Simulation summary

When HfPd$_2$In [P4/mmm, No. 123] is calculated with optB88-vdW (remark: without LO-TO splitting), the highest zone-center phonon frequency is 154 cm⁻¹.
We ran EAM (force field) on FeCo$_4$Pt [P6/mmm, No. 191] (remark: without LO-TO splitting) and found that its highest zone-center phonon frequency is 313 cm⁻¹.
We ran GGA-PBEsol on AlMo$_8$ [I4/mmm, No. 139] (remark: without LO-TO splitting) and found that its highest zone-center phonon frequency is 320 cm⁻¹.
We ran WC on Tl$_3$SbBr$_6$ [Fm$\bar{3}$m, No. 225] (remark: without LO-TO splitting) and found that its highest zone-center phonon frequency is 183 cm⁻¹.
When ordered Ba$_{0.5}$Sr$_{0.5}$HgP [P$\bar{3}$m1, No. 164] is calculated with DFT-LDA (remark: without LO-TO splitting), the highest zone-center phonon frequency is 252 cm⁻¹.
We ran GGA-PBEsol on ordered Cd$_{0.125}$Hg$_{0.375}$Zn$_{0.5}$Se [P3m1, No. 156] (remark: without LO-TO splitting) and found that its highest zone-center phonon frequency is 226 cm⁻¹.
We ran MACE-MPA-0 (machine-learned potential) on Ni$_3$Ir$_4$ [I4/mmm, No. 139] (remark: without LO-TO splitting) and found that its highest zone-center phonon frequency is 235 cm⁻¹.
When Ti$_6$Ga$_2$O [Fm$\bar{3}$m, No. 225] is calculated with MACE-MPA-0 (machine-learned potential) (remark: without LO-TO splitting), the highest zone-center phonon frequency is 439 cm⁻¹.